1. NaInS2 (space group R-3m): PBEsol C33 75.39 GPa, C44 27.35 GPa, Voigt-Reuss-Hill Poisson ratio ν_VRH 0.249, polycrystalline longitudinal sound velocity 4.789 km s⁻¹, transverse wave speed c_T in a polycrystalline solid 2.770 km s⁻¹, Debye temperature from elastic constants 333.2 K
2. NbTi2CN2 (space group P3m1, #156): PBEsol C33 515.2 GPa, C44 223.9 GPa, directionally averaged bare plasma frequency 6.305 eV, basal-plane Drude plasma energy ħω_p 6.326 eV, ω_p ∥ c 6.263 eV, ρ_0λ averaged over transport directions 8.264 10⁻¹⁶ Ω m²
3. Pb2ZnSe2Te (space group I4/mmm): LDA C33 131.8 GPa, C44 8.10 GPa, Voigt-Reuss-Hill Poisson ratio ν_VRH 0.325
4. lithium calcium germanate (space group I-42m, #121): PBEsol C33 84.19 GPa, C44 55.05 GPa, Voigt-Reuss-Hill Poisson ratio ν_VRH 0.274, polycrystalline longitudinal sound velocity 6.430 km s⁻¹, transverse wave speed c_T in a polycrystalline solid 3.587 km s⁻¹, Debye temperature from elastic constants 538.6 K